compound  space group  case  method  remark  result  experiment
cubic CaTiO₃  Pm3̄m  pressure: 1.5 GPa  DFT-PBEsol  without LO-TO splitting  highest phonon wavenumber at q = 0 (without LO–TO splitting) 600 cm-1  -
Pb₅S₃Te₂  I4̄m2  -  DFT-PBE  -  ΔHf -0.3 eV/atom  -
PbBi₂Te₄  I4̄m2  pressure: 1.5 GPa  GFN1-xTB (tight binding)  -  volume 32 A^3/atom  -
HfSnO4  R-3m  -  HSE06@PBE  -  calculated smallest valence-to-conduction band gap at the same k-point 4.518 eV  -
GaBN₂  R3m  pressure: 5 GPa  DFT (LDA)  -  softest optical mode frequency at q = 0 (negative if unstable) 264.0 cm-1  -
2H-WTe₂  P6₃/mmc  +1.6% (0001) biaxial strain  rev-vdW-DF2  doubtful  strain energy 5.962 meV/atom  -
SbY₃O₆  R3  -  DFT-PBEsol  -  directionally averaged hole effective mass (harmonic mean) 2.236 m_e  -
Cs₂LiPb₃I₉  P3̄m1  -  DFT-PBE  -  softest optical mode frequency at q = 0 (negative if unstable) -151.3 cm-1  -
Pt₂GeSi  Pmma  under biaxial strain of +2% in the (001) plane, other dimensions fixed  DFT-PBEsol  -  density of states within about 0.2 eV of the Fermi energy 0.184 states/eV per atom; average in-plane normal stress (+ tensile, − compressive) 6.501 GPa  -
FeGe₂  Fmmm  -1% (001) biaxial strain  DFT-PBE  -  density of states within about 0.4 eV of the Fermi energy 0.480 states/eV per atom; largest atomic spin magnetic moment 1.250 Bohr magnetons  unstrained FeGe2 (I4/mcm): ordered moment 1 μB (for Fe, 4.2 K, approximate)
vacancy-ordered double perovskite K₂PtI₆  Fm3̄m  -  DFT-PBEsol  -  ΔHf -0.9 eV/atom  -
Ge9Si7  P3m1  +1.5% biaxial strain in the (10-10) plane  MACE-MPA-0 (machine-learned potential)  -  volume 23 A^3/atom  -